Simulation summary

- AgC5O3NH4S (No. 5), electrons in the conduction band: r²SCAN + SOC absolute Seebeck coefficient S(T = 900 K) at doping level N = 1e+18 cm⁻³ -798 uV/K, absolute Seebeck coefficient S(T = 900 K) at doping level N = 1e+19 cm⁻³ -599 uV/K, absolute Seebeck coefficient S(T = 900 K) at doping level N = 1e+20 cm⁻³ -400 uV/K, absolute Seebeck coefficient S(T = 900 K) at doping level N = 1e+21 cm⁻³ -199 uV/K
- chalcopyrite copper aluminum ditelluride, electrons in the conduction band: HSE06 + SOC absolute Seebeck coefficient S(T = 900 K) at doping level N = 1e+18 cm⁻³ -724 uV/K, absolute Seebeck coefficient S(T = 900 K) at doping level N = 1e+19 cm⁻³ -526 uV/K, absolute Seebeck coefficient S(T = 900 K) at doping level N = 1e+20 cm⁻³ -331 uV/K, absolute Seebeck coefficient S(T = 900 K) at doping level N = 1e+21 cm⁻³ -154 uV/K